Pd6Ga6AlCd2 in R-3
functional: PBEsol
remark: doubtful
DOS near E_F (about ±0.4 eV): 0.343 states/eV per atom